Computed values

[r2SCAN with HSE06 band edges] chalcopyrite AgGaSe2 (I-42d), Ga on Se's site (remark: further charges may be stable): no-phonon line energy for hole trapping by the defect in charge state 0 = 0.81 eV, lattice reorganization energy λ (h⁺ capture, initial q = 0) = 0.19 eV, average phonon energy for hole capture in charge state 0 = 17 meV, lower limit on the Huang–Rhys factor for hole capture by a center of charge 0 = 11.3, classical barrier ΔE_b for non-radiative hole capture in the 0 charge state = 0.49 eV, PL peak position for radiative hole capture by the 0 charge state = 0.62 eV
[r2SCAN meta-GGA] tetragonal Cs₃MgH₅ (I4/mcm), (1 1 0)-oriented surface, top layer half a layer of Cs₂H₂, then Cs: surface energy γ = 0.28 J/m2
[r2SCAN with HSE06 band edges] rhombohedral Bi₆SeO₁₂ (R3̄), substitutional F on the O site (FO), site 18f at 0.04 0.16 0.89 (remark: further charges may be stable): ε(+/-) − E_v = 1.28 eV, E_c − ε(+/-) = 1.75 eV
[r2SCAN with HSE06 band edges] Ca9CdO10 (C2/m), O vacancy, site 8j at 0.25 0.1 0.25 (remark: further charges may be stable): ε(2+/+) − E_v = 2.25 eV, E_c − ε(2+/+) = 2.84 eV, ε(+/0) − E_v = 2.93 eV, E_c − ε(+/0) = 2.16 eV
[HSE06 hybrid DFT] stannite copper magnesium tin sulfide, substitutional vanadium on the Sn site: ε(0/-) − E_v = 0.57 eV, E_c − ε(0/-) = 0.91 eV
[r2SCAN with HSE06 band edges] Ba2ZrTiO6 (Fm-3m), N on O's site: PL FWHM (300 K, electron capture, initial charge 0) = 0.67 eV
[r2SCAN+rVV10 with HSE06 band edges] CsSbH2Cl8 (P-1), H vacancy, in equilibrium with the phases into which the crystal would decompose: formation energy with the Fermi level at midgap = 1.47 eV
[r2SCAN+rVV10] MgCd2Se2S (Cmc21), (110) surface, ending in MgCdSeS over CdSe, from the bulk band edges: E_vac − E_CBM = 4.25 eV
[r2SCAN meta-GGA] monoclinic Fe₃Al₂B₂ (P2/m), (1 0 0)-oriented surface, top layer Al, then Fe and FeAlB: directionally averaged tensile surface stress = 2.5 N/m
[r2SCAN meta-GGA] monoclinic Sr₂PtIn₂ (C2/m), (0 0 1)-oriented surface, top layer In, then Sr: directionally averaged tensile surface stress = 0.2 N/m
[HSE06 hybrid DFT] zinc-blende gallium arsenide, Mg–vacancy defect pair (MgGa–VAs): metastable ε(2+/+) − E_v = 0.34 eV, metastable E_c − ε(2+/+) = 1.01 eV, metastable ε(+/0) − E_v = 0.00 eV, metastable E_c − ε(+/0) = 1.35 eV
[r2SCAN meta-GGA] rhombohedral LiRuF₆ (R3̄), (0001)-oriented surface, top layer half a layer of Li, then 3 F, from the bulk band edges: E_vac − E_CBM = 7.48 eV